compound  space group  theory  wavenumber of the strongest IR band [cm⁻¹]  IR intensity of the strongest mode [km/mol per formula unit]  summed intensity of all IR-active modes per unit volume [km/mol per Å³]  strongest IR peak intensity normalized to the sum of all IR intensities [%]  highest zone-centre vibrational wavenumber excluding the longitudinal-optical (LO) shift [cm⁻¹]
InPF6  R-3m  r2SCAN  792  1257  21.55  49  804